{"formula": "CdO", "sg": "No. 194", "case": "(0001) face, 9.5 Å thick layer", "xc": "HSE12", "remark": "doubtful: this k-mesh is coarse for a metal", "electron affinity [eV]": 4.14}
{"formula": "Hf2Pt4Se8Te3S", "sg": "No. 1", "xc": "r²SCAN+D3(BJ)", "remark": "doubtful: it includes the strain energy of another functional's geometry", "energy of formation [eV/atom]": -0.70}
{"formula": "Ir2RhAl3", "sg": "No. 123", "case": "point defect Al_Ir[0], 24-atom supercell, referenced to the pure elements", "xc": "HSE", "remark": "doubtful: it includes the strain energy of another functional's geometry", "defect formation energy [eV]": 3.03}
{"formula": "ferroelectric orthorhombic ZrO2", "case": "(110) face, 7.3 Å thick layer", "xc": "r²SCAN", "calculated band gap [eV]": 4.09, "measured": "bulk ZrO2 (phase not stated): band gap 5.6 eV (nominal reported gap)"}
{"formula": "luzonite (Cu3AsS4)", "case": "point defect In_As, 1 in every 4 substituted", "xc": "r²SCAN", "density of states within about 0.4 eV of the Fermi level [states/eV per atom]": 0.375}
{"formula": "Ru5Ni", "sg": "R32", "case": "(10-10) surface, 6.6 Å film", "xc": "r²SCAN", "density of states within about 0.2 eV of the Fermi level [states/eV per atom]": 1.302}
{"formula": "Na5InO4", "sg": "No. 59", "case": "(010) face, 11.4 Å thick layer", "xc": "HSE", "calculated band gap [eV]": 2.64}
{"formula": "VAu3", "sg": "No. 221", "xc": "DFT-LDA", "net moment [μB/atom]": 0.83}
{"formula": "BaLaNO", "sg": "No. 26", "case": "point defect F_i[0], 32-atom supercell", "xc": "vdW-DF-C09", "remark": "doubtful", "net spin moment of the cell [μB]": 0.001, "largest spin moment on one atom [μB]": 0.000}
{"formula": "Co2Ni5Ir", "sg": "No. 139", "xc": "r²SCAN", "calculated band gap [eV]": 0.00}
{"formula": "Mg2Au2Ag", "sg": "No. 127", "xc": "GGA-PBEsol", "bulk modulus [GPa]": 82}
{"formula": "K2AuCoO4", "sg": "No. 38", "case": "(010) face, 8.8 Å thick layer", "xc": "GGA-PBEsol", "work function [eV]": 3.04}
{"formula": "MoCoGa", "sg": "No. 107", "case": "point defect Mo_Ga[0], 27-atom supercell", "xc": "HSE", "remark": "doubtful", "net spin moment of the cell [μB]": 14.82}
{"formula": "La2Ir3ZnGe4", "sg": "No. 21", "case": "point defect V_Ir[0] (5-fold site), 30-atom supercell, referenced to the pure elements", "xc": "r²SCAN+SOC", "remark": "doubtful: it includes the strain energy of another functional's geometry", "defect formation energy [eV]": 1.46}
{"formula": "EuZn2SiGe", "sg": "No. 63", "xc": "GGA-PBEsol", "mean distance from Ge to its 5 nearest neighbours [Å]": 2.519}
{"formula": "Ag9Ga2Sn", "sg": "No. 123", "xc": "LAK", "remark": "doubtful", "density of states within about 0.4 eV of the Fermi level [states/eV per atom]": 0.328}
{"formula": "NiCu3Al", "sg": "No. 160", "xc": "r²SCAN", "remark": "doubtful", "spin polarisation near the Fermi level [%]": -18.88}
{"formula": "Ca3Cu2O5", "sg": "No. 71", "case": "(010) face, 7.6 Å thick layer", "xc": "HSE", "remark": "doubtful: this k-mesh is coarse for a metal", "ionization energy [eV]": 4.39}
{"formula": "MgZnSe2", "sg": "Pmc21", "case": "(010) surface, 14.2 Å film", "xc": "r²SCAN+D3(BJ)+SOC", "ionization energy [eV]": 6.05}
{"formula": "Fe6Mn2Co", "sg": "R-3", "xc": "GGA-PBEsol", "volume [Å³/atom]": 10.8}
{"formula": "Fe4CoPt3", "sg": "No. 12", "case": "point defect Ag_Pt (next to 4 Co and 8 Fe), 1 in every 12 substituted", "xc": "r²SCAN", "remark": "doubtful: the cells may differ in a second way, such as a distortion that only some of them made, so their differences needn't come from the stated change", "lattice constant a [Å]": 5.492, "lattice constant b [Å]": 5.500, "lattice constant c [Å]": 7.615, "mean distance from the doped site to its 12 nearest neighbours [Å]": 2.673, "change in volume per atom [%]": 0.368}
{"formula": "AuSnAs", "sg": "No. 156", "case": "(11-20) face, 7.8 Å thick layer", "xc": "optB88-vdW", "remark": "doubtful: it includes the strain energy of another functional's geometry", "surface energy [J/m2]": 0.64}
{"formula": "TaPtNiCu", "sg": "No. 119", "xc": "SevenNet-0 (machine-learned potential)", "volume [Å³/atom]": 14.0}
{"formula": "Pt", "case": "film, in (10-10) orientation,, approximately 10 Å thick, with Ir on the outermost Pt sites", "xc": "GGA-PBEsol", "remark": "doubtful", "density of states within about 0.2 eV of the Fermi level [states/eV per atom]": 1.375}
{"formula": "MnRh2Al", "sg": "Fm-3m", "xc": "GGA-PBEsol", "volume [Å³/atom]": 13.2}
{"formula": "Na4BeAlSi4O12Cl", "sg": "No. 82", "case": "point defect V_Si[0], 46-atom supercell", "xc": "HSE", "net spin moment of the cell [μB]": 4, "largest spin moment on one atom [μB]": 0.788}
{"formula": "Bi2LaAlO6", "sg": "No. 146", "xc": "MACE-MPA-0 (machine-learned potential)", "volume [Å³/atom]": 14.8}
{"formula": "Sn4AsSeS2", "sg": "No. 10", "case": "point defect V_S[0] (site 1 of 2), 32-atom supercell", "xc": "HSE", "density of states within about 0.4 eV of the Fermi level [states/eV per atom]": 0.247}
{"formula": "1T-NbS2", "xc": "PBEsol+DMFT", "largest lasting moment of a d shell in the paramagnet [μB]": 0.182, "largest instantaneous moment of a d shell [μB]": 1.683, "mass enhancement of the quasiparticles": 1.129}
{"formula": "FeCo2", "sg": "C2/m", "case": "(110) surface, 3.4 Å film", "xc": "HSE", "net moment [μB/atom]": 2.33}
{"formula": "Mg10LaPd2", "sg": "P-1", "case": "neutral H interstitial, 26-atom cell, from the pure elements", "xc": "AM05", "remark": "doubtful: it includes the strain energy of another functional's geometry", "defect formation energy [eV]": -0.29}
{"formula": "SnS", "sg": "No. 38", "case": "point defect P_S (4-fold site), 1 in every 12 substituted", "xc": "HSEsol", "density of states within about 0.4 eV of the Fermi level [states/eV per atom]": 0.179}